First-principles data

[DFT-LDA] orthorhombic Fe2CoNi (Pmmm), +1% biaxial strain in the (001) plane: volume = 10 Å³/atom
[CHGNet 0.3.0+D3(BJ) (machine-learned potential)] tetragonal TiGeO4 (P-421m), -0.75% biaxial strain in the (001) plane: volume = 10 Å³/atom